First-principles data

Ca3TaNb3N8 [R-3m] by r2SCAN → enthalpy of formation -1.33 eV atom⁻¹
Cs2VBr5Cl [Fmm2] by r2SCAN+U+rVV10 → enthalpy of formation -1.51 eV atom⁻¹
NaHoSiO4 [Pnma] by r2SCAN → enthalpy of formation -3.24 eV atom⁻¹
Sc2CoZn [P4/mmm] by r2SCAN → enthalpy of formation -0.38 eV atom⁻¹
Mg2ZnGa3 [Cm] by r2SCAN → enthalpy of formation -0.12 eV atom⁻¹
ordered Ba0.25Sr0.25Ca0.5Cl2 [P2/m] by r2SCAN+rVV10 → enthalpy of formation -2.82 eV atom⁻¹
LaCuZn2 [F-43m] by r2SCAN → enthalpy of formation -0.18 eV atom⁻¹
LiGaZrCl6 [P-31c] by r2SCAN+rVV10 → enthalpy of formation -1.86 eV atom⁻¹
K5Ti2S6 [C2/c] by r2SCAN+rVV10 → enthalpy of formation -1.58 eV atom⁻¹
V3GaAl [C2/m] by r2SCAN → enthalpy of formation -0.26 eV atom⁻¹
TiV2Mo5 [I4/mmm] by r2SCAN → enthalpy of formation -0.10 eV atom⁻¹
SrMgRuGa2 [P4/mmm] by r2SCAN → enthalpy of formation -0.38 eV atom⁻¹